First-principles data

* Hf4ZnGaN2 [P-6m2], Cd-for-Zn substitution (CdZn), 1-in-4 replacement: DFT-PBEsol density of states within about 0.4 eV of the Fermi level 0.323 states/eV per atom
* NiCu3 [R-3m], Au-for-Cu substitution (AuCu) (site 3 of 4), 16.7% Au substitution: DFT (r2SCAN) density of states within about 0.4 eV of the Fermi level 0.655 states/eV per atom
* ZrNbB2 [C2], N-for-B substitution (NB) (9-fold site), 1-in-14 replacement: hybrid DFT (HSE06) density of states within about 0.4 eV of the Fermi level 0.253 states/eV per atom
* Ca4PdAg [P4/mcc]: DFT (r2SCAN) density of states within about 0.4 eV of the Fermi level 0.633 states/eV per atom